Computed values

Within harmonic transition-state theory on r²SCAN+rVV10//rev-vdW-DF2, the elementary step CH3C(O)CC(CH2)O* + * → CH3C(O)CC(CH)O* + H* on Ir(211) (remark: the same calculation in rev-vdW-DF2 missed its lab check on barriers) is found to have a log10 of the forward rate constant in s⁻¹ at 200 °C of 8.4, a log10 of the forward rate constant in s⁻¹ at 300 °C of 9.2, a log10 of the forward rate constant in s⁻¹ at 400 °C of 9.7 and a log10 of the reverse rate constant in s⁻¹ at 300 °C, per site at unit coverages of 4.2.
Within harmonic transition-state theory on r²SCAN+rVV10//rev-vdW-DF2, *CHCHCHCHCCC + *O → *CCHCHCHCCC + *OH on Mo(110) (remark: the same calculation in rev-vdW-DF2 missed its lab check on barriers) is found to have a log10 of the forward rate constant in s⁻¹ at 200 °C, per site at unit coverages of -1.3, a log10 of the forward rate constant in s⁻¹ at 300 °C, per site at unit coverages of 1.2, a log10 of the forward rate constant in s⁻¹ at 400 °C, per site at unit coverages of 3.0 and a log10 of the reverse rate constant in s⁻¹ at 300 °C, per site at unit coverages of 6.8.
the reaction C2H6* → 2 CH3* on Si-terminated hexagonal MoSi2(10-11) was studied in harmonic transition-state theory on rev-vdW-DF2 (remark: this method missed its lab check on barriers; only an estimate, as no saddle converged), where its log10 of the forward rate constant in s⁻¹ at 200 °C equals -12.0, its log10 of the forward rate constant in s⁻¹ at 300 °C equals -7.7, its log10 of the forward rate constant in s⁻¹ at 400 °C equals -4.7, its log10 of the reverse rate constant in s⁻¹ at 300 °C, per site at unit coverages equals -11.3 and its common logarithm of the reaction probability per molecule striking the surface from the gas at 300 °C equals -19.6.
Within harmonic transition-state theory on rev-vdW-DF2, the reaction CHCCCH2CHC* + O* → CHCCCHCHC* + OH* on Rh(211) (remark: this method missed its lab check on barriers) is found to have a log10 of the forward rate constant in s⁻¹ at 200 °C, per site at unit coverages of 1.7, a log10 of the forward rate constant in s⁻¹ at 300 °C, per site at unit coverages of 3.7, a log10 of the forward rate constant in s⁻¹ at 400 °C, per site at unit coverages of 5.1 and a log10 of the reverse rate constant in s⁻¹ at 300 °C, per site at unit coverages of 1.2.
the reaction SiI* → I* + Si* on Si-terminated MnP-type RhSi(011) (axes b < a < c) was studied in harmonic transition-state theory on r²SCAN+rVV10//rev-vdW-DF2 (remark: the same calculation in rev-vdW-DF2 missed its lab check on barriers), where its log10 of the forward rate constant in s⁻¹ at 200 °C equals 10.4, its log10 of the forward rate constant in s⁻¹ at 300 °C equals 10.7, its log10 of the forward rate constant in s⁻¹ at 400 °C equals 11.0 and its log10 of the reverse rate constant in s⁻¹ at 300 °C, per site at unit coverages equals 8.0.
the reaction SiI* → I* + Si* on Si-terminated TiSi(210) (axes b < c < a) was studied in harmonic transition-state theory on optB88-vdW//rev-vdW-DF2 (remark: the same calculation in rev-vdW-DF2 missed its lab check on barriers), where its log10 of the forward rate constant in s⁻¹ at 200 °C equals 11.0, its log10 of the forward rate constant in s⁻¹ at 300 °C equals 11.2, its log10 of the forward rate constant in s⁻¹ at 400 °C equals 11.4 and its log10 of the reverse rate constant in s⁻¹ at 300 °C, per site at unit coverages equals 9.3.
Within harmonic transition-state theory on optB88-vdW//rev-vdW-DF2, the reaction Mo(N(CH3)2)(NH3)* → Mo(N(CH3)2)(NH2)* + H* on Mo/N-terminated β-Mo2N(001) (remark: the same calculation in rev-vdW-DF2 missed its lab check on barriers) is found to have a log10 of the forward rate constant in s⁻¹ at 200 °C of 7.0, a log10 of the forward rate constant in s⁻¹ at 300 °C of 7.9, a log10 of the forward rate constant in s⁻¹ at 400 °C of 8.6 and a log10 of the reverse rate constant in s⁻¹ at 300 °C, per site at unit coverages of -2.0.
the reaction HBr* → Br* + H* on Al-terminated γ-TiAl(110) was studied in harmonic transition-state theory on optB88-vdW//rev-vdW-DF2 (remark: the same calculation in rev-vdW-DF2 missed its lab check on barriers), where its log10 of the forward rate constant in s⁻¹ at 200 °C equals 12.0, its log10 of the forward rate constant in s⁻¹ at 300 °C equals 12.0, its log10 of the forward rate constant in s⁻¹ at 400 °C equals 12.0, its log10 of the reverse rate constant in s⁻¹ at 300 °C, per site at unit coverages equals -2.1 and its common logarithm of the reaction probability per molecule striking the surface from the gas at 300 °C equals -0.2.
the reaction TaF5* + AlH3* → AlH3F* + TaF4* on the Al-terminated Al3Ta(110) surface was studied in harmonic transition-state theory on optB88-vdW//rev-vdW-DF2 (remark: the same calculation in rev-vdW-DF2 missed its lab check on barriers), where its log10 of the forward rate constant in s⁻¹ at 200 °C, per site at unit coverages equals 9.2, its log10 of the forward rate constant in s⁻¹ at 300 °C, per site at unit coverages equals 9.9, its log10 of the forward rate constant in s⁻¹ at 400 °C, per site at unit coverages equals 10.4 and its log10 of the reverse rate constant in s⁻¹ at 300 °C, per site at unit coverages equals 8.3.
Within harmonic transition-state theory on RPBE//rev-vdW-DF2, the reaction Pt(MeCp)(CH2)(CH3)2* → Pt(MeCp)(CH3)2* + CH2* on Pt(111) is found to have a log10 of the forward rate constant in s⁻¹ at 200 °C of 10.2, a log10 of the forward rate constant in s⁻¹ at 300 °C of 10.7, a log10 of the forward rate constant in s⁻¹ at 400 °C of 11.0 and a log10 of the reverse rate constant in s⁻¹ at 300 °C, per site at unit coverages of 5.6.
Within harmonic transition-state theory on RPBE//rev-vdW-DF2, the reaction Ru(acac)2* → Ru(CH3C(O)CHC(CH2)O)(acac)* + H* on Ru(10-11) (acac: acetylacetonate) is found to have a log10 of the forward rate constant in s⁻¹ at 200 °C of 8.5, a log10 of the forward rate constant in s⁻¹ at 300 °C of 9.1, a log10 of the forward rate constant in s⁻¹ at 400 °C of 9.5 and a log10 of the reverse rate constant in s⁻¹ at 300 °C, per site at unit coverages of 6.0.
Within harmonic transition-state theory on r²SCAN+rVV10//rev-vdW-DF2, NiCl* -> Ni* + Cl* on NiAl(110) terminated by both Al and Ni (remark: the same calculation in rev-vdW-DF2 missed its lab check on barriers) is found to have a log10 of the forward rate constant in s⁻¹ at 200 °C of 7.5, a log10 of the forward rate constant in s⁻¹ at 300 °C of 8.4, a log10 of the forward rate constant in s⁻¹ at 400 °C of 9.0 and a log10 of the reverse rate constant in s⁻¹ at 300 °C, per site at unit coverages of 11.9.
Within harmonic transition-state theory on rev-vdW-DF2, Si2H6* dissociation to 2 SiH3* on the Si termination of CoSi2(111) (remark: this method missed its lab check on barriers; an adsorbed state has a lower form, perhaps behind a barrier) is found to have a log10 of the forward rate constant in s⁻¹ at 200 °C of 3.7, a log10 of the forward rate constant in s⁻¹ at 300 °C of 5.0 and a log10 of the forward rate constant in s⁻¹ at 400 °C of 6.0.
AlH(CH3)F(ads) → AlHF(ads) + CH3(ads) on RuAl(100) with Al termination was studied in harmonic transition-state theory on optB88-vdW//rev-vdW-DF2 (remark: the same calculation in rev-vdW-DF2 missed its lab check on barriers), where its log10 of the forward rate constant in s⁻¹ at 200 °C equals -1.0, its log10 of the forward rate constant in s⁻¹ at 300 °C equals 1.4, its log10 of the forward rate constant in s⁻¹ at 400 °C equals 3.1, its log10 of the reverse rate constant in s⁻¹ at 300 °C, per site at unit coverages equals 5.8 and its common logarithm of the reaction probability per molecule striking the surface from the gas at 300 °C equals 0.0.
Within harmonic transition-state theory on optB88-vdW//rev-vdW-DF2, the reaction Hf(NH)I2* → Hf(NH)I* + I* on Hf/N-terminated HfN(100) (remark: the same calculation in rev-vdW-DF2 missed its lab check on barriers; the program warned about an electronic state) is found to have a log10 of the forward rate constant in s⁻¹ at 200 °C of 10.0, a log10 of the forward rate constant in s⁻¹ at 300 °C of 10.5, a log10 of the forward rate constant in s⁻¹ at 400 °C of 10.8 and a log10 of the reverse rate constant in s⁻¹ at 300 °C, per site at unit coverages of 9.4.
the reaction W(CH3)3* → W(CH3)2* + CH3* on W(110) was studied in harmonic transition-state theory on rev-vdW-DF2 (remark: this method missed its lab check on barriers), where its log10 of the forward rate constant in s⁻¹ at 200 °C equals 10.7, its log10 of the forward rate constant in s⁻¹ at 300 °C equals 11.0, its log10 of the forward rate constant in s⁻¹ at 400 °C equals 11.3 and its log10 of the reverse rate constant in s⁻¹ at 300 °C, per site at unit coverages equals 2.9.
the NiSi(010) surface step CHNH(ad) → HCN(ad) + H(ad) (Ni/Si-terminated, cell edges b < a < c) was studied in harmonic transition-state theory on rev-vdW-DF2 (remark: this method missed its lab check on barriers), where its log10 of the forward rate constant in s⁻¹ at 200 °C equals 1.7, its log10 of the forward rate constant in s⁻¹ at 300 °C equals 3.7, its log10 of the forward rate constant in s⁻¹ at 400 °C equals 5.1 and its log10 of the reverse rate constant in s⁻¹ at 300 °C, per site at unit coverages equals 5.0.
CH3CH_ad → CH2CH_ad + H_ad on the (010) facet of ScSi terminated by both Sc and Si (axis lengths c < a < b) was studied in harmonic transition-state theory on optB88-vdW//rev-vdW-DF2 (remark: the same calculation in rev-vdW-DF2 missed its lab check on barriers), where its log10 of the forward rate constant in s⁻¹ at 200 °C equals 9.1, its log10 of the forward rate constant in s⁻¹ at 300 °C equals 9.7, its log10 of the forward rate constant in s⁻¹ at 400 °C equals 10.1 and its log10 of the reverse rate constant in s⁻¹ at 300 °C, per site at unit coverages equals 5.0.
Within harmonic transition-state theory on RPBE//rev-vdW-DF2, the elementary step CH2NH2* + * → CH2NH* + H* on Ni(111) is found to have a log10 of the forward rate constant in s⁻¹ at 200 °C of 2.6, a log10 of the forward rate constant in s⁻¹ at 300 °C of 4.5, a log10 of the forward rate constant in s⁻¹ at 400 °C of 5.9 and a log10 of the reverse rate constant in s⁻¹ at 300 °C, per site at unit coverages of 5.3.
cleavage of Pt(CH3)2(CO)2* into Pt(CH3)2(CO)* and CO* on PtSi(011) terminated by Si (axis convention b < a < c) was studied in harmonic transition-state theory on rev-vdW-DF2 (remark: this method missed its lab check on barriers; it probably has a faster way to split), where its log10 of the forward rate constant in s⁻¹ at 200 °C equals 7.6, its log10 of the forward rate constant in s⁻¹ at 300 °C equals 8.5, its log10 of the forward rate constant in s⁻¹ at 400 °C equals 9.2, its log10 of the reverse rate constant in s⁻¹ at 300 °C, per site at unit coverages equals 7.6 and its common logarithm of the reaction probability per molecule striking the surface from the gas at 300 °C equals 0.0.
Within harmonic transition-state theory on rev-vdW-DF2, CH2CH* → CH2C* + H* on the Si-terminated NbSi2(10-12) surface (remark: this method missed its lab check on barriers; the barrier may be far too high, as the path may not begin at the reactant's lowest pose) is found to have a log10 of the forward rate constant in s⁻¹ at 200 °C of 6.4, a log10 of the forward rate constant in s⁻¹ at 300 °C of 7.6, a log10 of the forward rate constant in s⁻¹ at 400 °C of 8.4 and a log10 of the reverse rate constant in s⁻¹ at 300 °C, per site at unit coverages of 5.7.
H loss from CH3OH* to give CH3O* and H* on Si-terminated C49-TiSi2(021) (a axis shortest, b axis longest) was studied in harmonic transition-state theory on rev-vdW-DF2 (remark: this method missed its lab check on barriers), where its log10 of the forward rate constant in s⁻¹ at 200 °C equals 10.0, its log10 of the forward rate constant in s⁻¹ at 300 °C equals 10.3, its log10 of the forward rate constant in s⁻¹ at 400 °C equals 10.6, its log10 of the reverse rate constant in s⁻¹ at 300 °C, per site at unit coverages equals -2.7 and its common logarithm of the reaction probability per molecule striking the surface from the gas at 300 °C equals -1.5.
Within harmonic transition-state theory on optB88-vdW//rev-vdW-DF2, the reaction Ru(chd)(CO)3* → Ru(chd)(CO)2* + CO* on Ru/Si-terminated CsCl-type RuSi(110) (chd: 1,3-cyclohexadiene) (remark: the same calculation in rev-vdW-DF2 missed its lab check on barriers; DFT didn't follow the whole path; the saddle is mainly another motion than the bond's breaking) is found to have a log10 of the forward rate constant in s⁻¹ at 200 °C of 9.3, a log10 of the forward rate constant in s⁻¹ at 300 °C of 9.7, a log10 of the forward rate constant in s⁻¹ at 400 °C of 10.0, a log10 of the reverse rate constant in s⁻¹ at 300 °C, per site at unit coverages of -8.6 and a common logarithm of the reaction probability per molecule striking the surface from the gas at 300 °C of -1.7.
the reaction TiCl4* + H* → TiCl3* + HCl* on Al-terminated Al3Ti(110) was studied in harmonic transition-state theory on r²SCAN+rVV10//rev-vdW-DF2 (remark: the same calculation in rev-vdW-DF2 missed its lab check on barriers; may include the slab's own magnetism), where its log10 of the forward rate constant in s⁻¹ at 200 °C, per site at unit coverages equals -5.5, its log10 of the forward rate constant in s⁻¹ at 300 °C, per site at unit coverages equals -2.1, its log10 of the forward rate constant in s⁻¹ at 400 °C, per site at unit coverages equals 0.4 and its log10 of the reverse rate constant in s⁻¹ at 300 °C, per site at unit coverages equals 10.5.